Calculated properties

formula & space group & system & functional & DOS near E_F (about ±0.2 eV) [states/eV per atom] \\
\hline
FeB-type TiSi & Pnma & (001) surface, 10.0 Å film & r2SCAN & 0.772 \\